Computed values

1. W-Ir-Ru compound W2IrRu [P4/mmm, no. 123]: PET-OMat-S (machine-learned potential) E_f -0.1 eV per atom